Calculations on a Zn atom (bonded to 4 O at 1.89 to 2.11 Å) in amorphous InGaZnO4 (cooled at 270 K/ps) (defect-free, quenched sample 7) with HSE06 on r2SCAN geometries (remark: such values missed their lab check; a learned potential made the glass; the sign means little, as η is near 1) yield a ⁶⁷Zn C_Q of -27.0 MHz.
Calculations on rhodium deposition on Rh(111) by thermal ALD cycles of an (EtCp)Rh(CO)2 dose, exposure to O3 and a final H2 step (doses: 10 Pa for 2 s then 100 Pa for 10 s then 100 Pa for 10 s, with 5 s purges) with a mean-field microkinetic model on rev-vdW-DF2 (worse than guessing on published processes) (remark: this model missed its lab check; depends on steps whose barriers are unknown; the model has no sink for the precursor's carbon, so any that stays limits growth; the precursor may go on decomposing, so the real window may end far lower; the film may be impure; by-products leave only because the model's crowding weakens their binding) yield an ALD window lower temperature limit, 50–400 °C scan of 125 °C.
With LAK + Landauer transport, we obtain for the TaN (11-24) twin boundary (WC type) (remark: the same calculation in r2SCAN missed its lab check on pure metals' clean boundaries; sensitive to the cell, as the crystal has few channels) a resistance-area product of 1310 fΩ m², a mean electron reflection probability of 96.4 % and an area-normalized Landauer conductance of 0.0007354 ×10¹⁵ S/m².
With r2SCAN meta-GGA, we obtain for C on Si's site next to F on O's site in alpha-quartz SiO2 [P3221] (charge +1, C1 symmetry, local vibrational mode: the highest of 4) a kinetic energy distribution (KED) fraction for the C atom in the defect of 0.67, a mode kinetic energy fraction on O at 1.27 Å from the defect's C of 0.21, a mode kinetic energy fraction on O at 1.28 Å from the defect's C of 0.06 and a vibration angle of the defect's C atom with respect to the c-axis of 48 degrees.
With RPBE//rev-vdW-DF2, we obtain for HCOO adsorbed on Ru(0001) (lateral cell area: 1.02 nm²) an E_f/adsorbate (mean) at 1.0 per nm², gas references H2O, CH4 and H2 of 1.57 eV, an E_f/adsorbate (mean) at 4.9 per nm², gas references H2O, CH4 and H2 of 1.60 eV, an E_f/adsorbate (mean) at 5.9 per nm², gas references H2O, CH4 and H2 of 1.62 eV, an E_f/adsorbate (mean) at 6.9 per nm², gas references H2O, CH4 and H2 of 1.65 eV, an E_f/adsorbate (mean) at 7.9 per nm², gas references H2O, CH4 and H2 of 1.73 eV and an E_f/adsorbate (mean) at 8.8 per nm², gas references H2O, CH4 and H2 of 2.07 eV.
Calculations on RhGa3 [P42/mnm, tetragonal] (r2SCAN-optimized geometry) with HSE06 + Boltzmann transport with a constant mean free path (remark: the same calculation in r2SCAN missed its lab check) yield an effective carrier density derived from the magnitude of the averaged Hall coefficient at 295 K of 1.86 ×10²² cm⁻³ and a Hall mobility μH at 295 K per nanometer of mean free path of 0.571 cm2/V·s.
With HSE06 hybrid DFT, we obtain for a Si dangling bond (backed by three Si) with added OH near the interface of nitrided SiO2 on Si(001) (distance from interface 1 into the Si: 1.4 Å) (remark: one site in one model; the site was built around H, so may be tight; a lower structure may be missing; not checked against measurements) a passivation reaction energy (negative if exothermic) exchanging atoms with O2 molecules and H2 molecules (Fermi level at mid-gap of Si) of -4.26 eV and an energy change on passivation by H2O, giving off 1/2 H2, with the Fermi level at the centre of the silicon band gap (negative if energy is released) of -1.64 eV.
With ωB97X-D3(BJ), we obtain for gaseous HfF4(thf)⁻ (doublet, anion of: tetrafluoro(tetrahydrofuran)hafnium) (remark: the ion is at best metastable) a maximum F-Hf-O angle of 88 degrees.
With rev-vdW-DF2, we obtain for HCN adsorbate on the silicon-terminated (112) face of tetragonal-phase WSi2 (remark: the surface itself rearranges) a zero-point energy change on adsorption (ΔZPE) of 0.09 eV, a total net Bader charge summed over the adsorbate atoms of -2.13 e, a ΔΦ (after minus before adsorption) at one adsorbate per 1.24 nm² of -0.17 eV and a largest harmonic frequency of the adsorbed species of 3027 cm^-1.
Calculations on a Ga atom (neighbours O at 1.88, 1.88, 2.03 and 2.06 Å; nearest metal Ga at 2.85 Å; 2.18 Å from the defect) with the most spin in its sphere at an O vacancy holding two H (charge +1; as one H on metal and a hydroxyl; the missing O was bonded to 3 Ga; nearest metals Ga at 1.8 Å, Ga at 1.9 Å, Ga at 2.3 Å, Zn at 2.8 Å and Ga at 3.0 Å) in amorphous Ga-Zn-O with Ga:Zn = 5:1 with HSE06 on r2SCAN geometries (remark: not checked against measurements; a learned potential made the glass; this method's Ga and In couplings were 30 to 70% too small in two measured radicals; the isotropic part lacks core polarization; this form is never the stable one in HSE06) yield a Fermi contact term of the ⁶⁹Ga nucleus of 3032 MHz, a ⁶⁹Ga principal HFCC (smallest in magnitude) of 2960 MHz, a principal ⁶⁹Ga HFCC (middle in magnitude) of 2963 MHz and a principal ⁶⁹Ga HFCC (largest in magnitude) of 3171 MHz.
With DD-PBE0 on HSE06 geometries, we obtain for interstitial Rh in diamond cubic Si [Fd-3m] (charge 0, spin 1/2, about C2v symmetry, nucleus: Si with 4 Si at 2.36 to 2.39 Å and 1 Rh at 2.73 Å, 2.73 Å from the atom with the most spin, mean of 4 alike) (remark: sensitive to the k-mesh; rough, as it's sensitive to the k-mesh; the isotropic part lacks core polarization) an isotropic hyperfine constant a(²⁹Si) of -7.14 MHz and an A_dip(²⁹Si) (A∥ = A_iso + 2A_dip) of -2.92 MHz.
Calculations on the gas-phase dissociative ionization e⁻ + Se(NMe2) → Se + NMe2⁺ + 2 e⁻ with B2GP-PLYP-D3(BJ)//ωB97X-D3(BJ) (remark: not checked against measurements; a ground state's spin is unsure; the ion is taken intact, though it has a lower isomer) yield a thermochemical onset at 0 K of 11.30 eV.
With scalar-relativistic r2SCAN, we obtain for a homonuclear pair of neutral scandium atoms in isolation (lowest-energy electronic solution found, head-on encounter, energy as ECM) (remark: not checked against measurements) a closest-approach distance at 1 eV of 1.794 angstrom, a closest-approach distance at 3 eV of 1.667 angstrom, a closest-approach distance at 10 eV of 1.459 angstrom, a closest-approach distance at 30 eV of 1.222 angstrom, a closest-approach distance at 100 eV of 0.939 angstrom and a closest-approach distance at 300 eV of 0.711 angstrom.
With r2SCAN+rVV10, we obtain for a single Ni adatom on monolayer MoS2 (unreacted with the surface) (remark: this method missed its lab check) a binding energy relative to the free atom (positive = bound) of 3.27 eV.
With ωB97M-V//ωB97X-D3(BJ), we obtain for the initial complex formed by Ni(CH2CHCH2)2 and Si2H6 en route to Ni(CH2CHCH2)(SiH3) and SiH3CH2CHCH2 via gas-phase silylation (2S+1 = 1) (remark: not checked against measurements) a H − H(separated reactants) at 298 K of -12.2 kJ/mol.
With r2SCAN-D4//ωB97X-D3(BJ), we obtain for gaseous SnMe2I (name: iododimethyltin) (remark: not checked against measurements) a vertical ionisation energy (VIE) of 7.58 eV, an adiabatic IE of 6.87 eV and an adiabatic electron affinity of 2.35 eV.
Calculations on AlCl3 adsorbed on a full inhibitor layer of butanethiol (bound by BuSH → C4H9* + S* + ½ H2; 2.7 per nm²), less one molecule per cell, on clean (110) surface of tungsten (supercell area 1.48 nm², p_gas = 10 Pa) with transition-state theory on r2SCAN+rVV10 (remark: not checked against measurements; with estimated vibrations) yield a log10 of the equilibrium site occupancy (fraction of sites) by the intact molecule at 250 °C, neglecting reactions of 0.0.
Calculations on regular O atom near the a-Al2O3/a-InGaZnO4 interface (3.9 Å into the amorphous InGaZnO4 from interface 2, total charge +1, reaction: O-H → H on another O, sought towards the channel's middle) with HSE06 hybrid DFT (remark: one path at one site in one model; may include a change elsewhere in the stack; the reactants have a lower arrangement; not checked against measurements) yield a barrier for the forward reaction of 0.21 eV.
Calculations on an O atom (bonded to 1 In and 2 Ga; 2.93 Å from the defect) at an O vacancy holding one H (charge +1; as H on metal; the missing O was bonded to 1 In, 1 Ga and 1 Zn; nearest metals Zn at 1.8 Å, In at 2.2 Å, Ga at 2.7 Å, Zn at 3.3 Å and Zn at 3.7 Å) in In-Ga-Zn oxide (amorphous, 1:3:2 metal atomic ratio) with r2SCAN meta-GGA (remark: not checked against measurements; a learned potential made the glass; without the cell's charged background, about 0.2 eV higher per unit of positive charge; with the core hole its sign may differ) yield an initial-state contribution to the O 1s binding energy shift from the average over O atoms in the defect-free film of 0.14 eV and an O 1s binding energy shift in the initial-state approximation, relative to the same atom without the defect of 0.14 eV.
Calculations on CaPtAl [Pnma, orthorhombic] (crystal structure from r2SCAN, cell edges b, a, c in order of increasing length) with DFT (PBEsol) yield an areal ballistic conductance for transport normal to the (111) plane of 0.550 ×10¹⁵ S/m².
With r2SCAN+rVV10//rev-vdW-DF2, we obtain for SiH3N(CH3)2 adsorbed on Si-terminated IrSi(011) (axes b < a < c) precovered with 3.8 PF3 per nm² (lateral cell area: 1.57 nm²) (remark: the same calculation in rev-vdW-DF2 missed its lab check on clean surfaces) an adsorption energy E_ads (negative = bound) of -0.92 eV.
Calculations on InAs:Mg (F-43m, N_Mg = 2.8×10²⁰ cm⁻³, 1.56% of In sites) (regular array of uncharged dopant atoms, r2SCAN+rVV10-optimized cell of the undoped host, spin-orbit effects omitted) with LAK on r2SCAN geometries (remark: not checked against measurements) yield a shift of the valence band maximum on doping, referenced to the host atomic cores of 0.019 eV, a spectral weight retained by the valence band edge of 99 %, a Mg character of the VBM of 0.2 %, a CBM shift upon doping, with host-core alignment of 0.046 eV, a Bloch character retained by the conduction band edge of 99 % and a Mg-projected weight of the conduction-band edge of 0.2 %.
With RPBE ΔSCF on r2SCAN+rVV10 geometries, we obtain for a surface Co atom (bonded to H and 9 Co, and to Si of the adsorbate; 0.1 Å above the adsorbate-free surface's top heavy atom; one of 2 alike) beside reacted SiH2Cl2 (split into Cl2Si (on Co) and 2 × H (on Co)) on pristine cobalt (0001) substrate (coverage 1.19 × 10¹⁴ cm⁻²) (remark: its lab check passed, but had no case like this; other products may be lower; about the mean of a spin-split line) a Co 2p3/2 relative binding energy (substrate line set to zero) of 0.04 eV.
Calculations on the reaction N2H4* → NH2NH* + H* on Ni(111) with harmonic transition-state theory on RPBE//rev-vdW-DF2 yield a log10 kf(200 °C) in s⁻¹ of 5.2, a log10 kf(300 °C) in s⁻¹ of 6.6, a log10 kf(400 °C) in s⁻¹ of 7.7, a lg(k_rev/s⁻¹) at 300 °C, site-normalised, unit coverages of 3.0 and a common logarithm of the reaction probability per molecule striking the surface from the gas at 300 °C of -7.6.